DFT results

| Compound | Symmetry | System | Method | Remark | Result |
|---|---|---|---|---|---|
| Ga2NP | Pmc21 | (110) surface, 9.1 Å film | PBEsol | - | ionization potential (IP) 5.38 eV |
| BaAg₂BSe₄ | No. 121 | - | SevenNet-0 (machine-learned potential) | - | frequency of the lowest Γ-point optical mode (negative values denote imaginary frequencies) 15.00 1/cm |
| ZrTi₃Te₈ | No. 166 | two-dimensional structure, 1 layer | rVV10 | - | theoretical band-gap energy 0.00 eV |
| MgGa₃ | No. 221 | - | LDA | doubtful: it includes the strain energy of another functional's geometry | formation energy per atom -0.09 eV/atom |
| WMo₂CrN₄ | No. 187 | oxygen on the nitrogen site (O_N) (next to 3 Mo and 3 W), 1 in 16 | HSE06 | doubtful: the cells may differ in a second way, such as a distortion that only some of them made, so their differences needn't come from the stated change | electronic DOS in a window of about ±0.4 eV centered on the Fermi energy 0.313 states/eV per atom |
| La₂AsTe | No. 160 | phosphorus on the tellurium site (P_Te), 1 in 13 | r2SCAN | - | energy of substitution 0.94 eV |
| (100)-oriented Mg₂IrSi₂ surface | No. 127 | 12.4 Å film | PBEsol | - | electronic DOS in a window of about ±0.2 eV centered on the Fermi energy 0.436 states/eV per atom |
| NbTe₃ | No. 11 | - | TM | doubtful: it includes the strain energy of another functional's geometry | formation energy per atom -0.39 eV/atom |
| cubic CdO2 | Pa-3 | N substituting for O, 1 in 16 | rSCAN | - | total spin moment per cell 1 μB; largest local spin magnetic moment μ_spin 0.395 μB |
| (101)-oriented La₂Cu₂Ga surface | No. 127 | 5.2 Å film | PBEsol | doubtful | electronic DOS in a window of about ±0.2 eV centered on the Fermi energy 0.834 states/eV per atom |
| W₂PtPd₃ | No. 25 | - | PBEsol | - | theoretical band-gap energy 0.00 eV |
| SrNiSi | No. 129 | neutral strontium vacancy defect (v_Sr), 24-atom cell, from the pure elements | r2SCAN | - | formation energy E_f 2.64 eV |
| (101)-oriented Sc₄Co surface | No. 87 | 5.9 Å film | LDA | - | E_vac − E_F 3.53 eV |
| Sb₄STe₅ | - | phosphorus on the tellurium site (P_Te) (site 3 of 3) in a sheet, 1 in 10 | r2SCAN | doubtful: the moment doesn't fit the electron count, so bands are partly filled on this k-mesh | total spin moment per cell 0.550 μB; largest local spin magnetic moment μ_spin 0.126 μB |
| Cr₂GaN | No. 160 | - | HSEsol | - | theoretical band-gap energy 0.00 eV |
| (110)-oriented Nb₅Mn₄Ru surface | No. 123 | 6.5 Å film | MACE-MPA-0 (machine-learned potential) | - | surface energy γ 1.99 J m-2 |